a-HfO<sub>2</sub>/a-InGa<sub>3</sub>Zn<sub>2</sub>O<sub>8</sub> stack, O atom (bonded to 2 Ga at 1.83 to 1.84 Å and 1 In at 2.25 Å; 2.9 Å from the defect's centre; 5.0 Å into the amorphous InGa3Zn2O8 from the interface) at an O vacancy (charge 0; 2.5 Å into the amorphous InGa3Zn2O8 from the interface) in a stack; HSE06 (remark: one small model of the interface); intrinsic-atomic-orbital (IAO) charge of O (ground state) -0.81 e
gaseous AlH(NCO), name: hydrido(isocyanato)aluminium; ωB97X-D3(BJ); Al-H distance 1.595 Å; Al-N distance 1.785 Å; H-Al-N angle 115 degrees
the gas-phase dissociation C2HF → CF + CH, parent molecule: fluoroacetylene; PBE0-D3(BJ)//ωB97X-D3(BJ) (remark: not checked against measurements); bond dissociation energy at 0 K 7.64 eV
adsorbed Si<sub>2</sub>Cl<sub>6</sub> on NiSi(111) (mixed Ni/Si termination, 2.6 Si/nm² preadsorbed), 1.16 nm² cell; RPBE//rev-vdW-DF2 (remark: the same calculation in rev-vdW-DF2 missed its lab check on clean surfaces); adsorption energy (negative if bound) 0.37 eV; change in adsorption energy from the clean surface (positive if weaker) -0.02 eV
Al-doped rutile TiO<sub>2</sub> with 2 Al replacing Ti and 1 O vacancy per 8 formula units, lowest arrangement found, (100) film at -2% biaxial strain, space group P1; LDA (remark: not checked against measurements); calculated band gap 2.18 eV
CCCHO(a) → HCO(a) + C2(a) on the molybdenum (110) surface; rev-vdW-DF2 (remark: this method missed its lab check); activation barrier from the adsorbed reactant 0.86 eV
amorphous In-Ga-Zn-O (In:Ga:Zn = 5:1:6), O atom (bonded to 3 In and 1 Zn; 3.79 Å from the defect) at interstitial H (charge +1; as a hydroxyl; nearest metals Zn at 2.2 Å, Zn at 2.3 Å, Zn at 2.4 Å, In at 2.8 Å and In at 2.9 Å); r2SCAN (remark: such values missed their lab check; a learned potential made the glass); quadrupole coupling C_Q of ¹⁷O 3.19 MHz; field-gradient asymmetry η 0.77
MoOI* → MoI* + O* on the Si-terminated Mo<sub>3</sub>Si(110) surface; rev-vdW-DF2 (remark: this method missed its lab check); activation barrier from the adsorbed reactant 1.02 eV
gaseous Ge(OH)(dmamp), name: (1-dimethylamino-2-methyl-2-propoxo)(hydroxo)germanium; binary-encounter-Bethe (BEB) theory on Hartree-Fock orbitals with an ωB97M-V threshold (remark: not checked against measurements); total electron-impact ionization cross section at 10 eV 0.404 Å²; total electron-impact ionization cross section at 12 eV 0.966 Å²; total electron-impact ionization cross section at 15 eV 2.65 Å²; total electron-impact ionization cross section at 20 eV 7.36 Å²; total electron-impact ionization cross section at 30 eV 15.0 Å²; total electron-impact ionization cross section at 50 eV 21.7 Å²
short-circuited VN(001)/BaTiO<sub>3</sub>(001)/VN(001) heterostructure with BaTiO<sub>3</sub> in the tetragonal P4mm phase, 17 cation planes thick, ending in TiO2, rock-salt VN strained to fit the film, abrupt single-domain model, planes counted from the interface that the polarization points away from; r²SCAN+rVV10 (remark: not checked against measurements); density of states at the Fermi level in cation plane 1 0.40 per eV per cation; density of states at the Fermi level in cation plane 2 0.0050 per eV per cation; density of states at the Fermi level in cation plane 3 0.14 per eV per cation; density of states at the Fermi level in cation plane 4 0.0016 per eV per cation; density of states at the Fermi level in cation plane 5 0.10 per eV per cation; density of states at the Fermi level in cation plane 6 0.0013 per eV per cation
initially clean monoclinic ZrO<sub>2</sub>(-111) with 6.8 O atoms per nm² replaced by S, reaction O(surface) + H2S(g) → S(surface) + H2O(g), 1.33 nm² cell; rev-vdW-DF2//r²SCAN+rVV10 (remark: not checked against measurements); mean reaction energy (from zero up to this coverage) 0.28 eV; mean reaction energy (from 5.3 per nm² up to this coverage) 0.69 eV
reaction in water with reactants H<sub>3</sub>PO<sub>4</sub> and Si(OH)<sub>3</sub>(OSiF<sub>3</sub>) and products Si(OH)<sub>3</sub>(OP(O)(OH)<sub>2</sub>) and SiF<sub>3</sub>(OH), undissociated molecules at 1 mol/L in pure water, no explicit solvent; LC-ωPBE-D3(BJ)/SMD//B3LYP-D4 (remark: checked against only a few measurements); Gibbs energy of reaction at 25 °C 6.6 kJ/mol
alpha-AlF<sub>3</sub> (01-12), 5-fold coordinated site, reaction Al* + F* + NH3(g) → Al(NH2)* + HF(g) at a top Al atom (originally bonded to 5 F), 1.92 nm² cell; rev-vdW-DF2//r²SCAN+rVV10 (remark: not checked against measurements); reaction energy of the ligand's uptake 0.42 eV
gas-phase reaction SnCl3(NHiPr) → SnHCl3 + HN=CMe2; ωB97M-V//PBE0-D3(BJ) (remark: not checked against measurements); reaction enthalpy at 298 K 86.9 kJ/mol; Gibbs energy of reaction at 298 K and 1 bar 35 kJ/mol; Gibbs energy of reaction at 500 K and 1 bar -3 kJ/mol; Gibbs energy of reaction at 700 K and 1 bar -40 kJ/mol
surface-bound CO on the mixed Al/Sc-terminated (111) plane of Al<sub>3</sub>Sc, 1.16 nm² cell; rev-vdW-DF2 (remark: not checked against measurements; the surface itself rearranges; at best metastable in rev-vdW-DF2; lies above a mixture of thinner and denser layers in rev-vdW-DF2); mean adsorption energy per adsorbate (negative if bound) (11.2 per nm²) -0.78 eV
the gas-phase reaction FeCp2 + H2O → FeCp(OH) + CpH; transition-state theory on r²SCAN-D4//PBE0-D3(BJ) (remark: not checked against measurements; the products need a change of spin; the barrier from the reactants' complex may be much higher); log10 of the rate per molecule in s⁻¹ under 100 Pa of the co-reactant (200 °C) -15.5; log10 of the rate per molecule in s⁻¹ under 100 Pa of the co-reactant (300 °C) -12.0; log10 of the rate per molecule in s⁻¹ under 100 Pa of the co-reactant (400 °C) -9.5